Simulation summary

| compound | symmetry | functional | logarithmic volume derivative of the magnetic moment | bulk modulus −V(∂P/∂V) [GPa] |
|---|---|---|---|---|
| Ti6O7 | No. 2 | r²SCAN+U | 3.58 | 171 |
| Fe2Pt9Ga | P4/mmm | r2SCAN meta-GGA | 0.29 | 246 |
| MgZr2Mn | No. 123 | r2SCAN meta-GGA | 1.00 | 70.3 |
| AgCu2PdF8 | No. 12 | r2SCAN meta-GGA | 0.07 | 85.3 |
| TaMoSe4 | No. 187 | r²SCAN+rVV10 | 1.49 | 38.5 |
| CoPt12Sn3 | P4/mmm | r2SCAN meta-GGA | 0.28 | 226 |
| Mn4Fe2GeSi | P-4m2 | r2SCAN meta-GGA | 1.28 | 113 |
| Sr3Rh4Zn2 | No. 12 | r2SCAN meta-GGA | 6.51 | 72.4 |